Calculated properties

Q: What does ωB97M-V//ωB97X-D3(BJ) give for gaseous MnCp(CO)(SMe2)⁺ (sextet, cation of: carbonyl(cyclopentadienyl)(dimethyl sulfide)manganese) (remark: a ground state's spin is unsure)?
A: The electronic energy of the quartet relative to the sextet is 0.13 eV.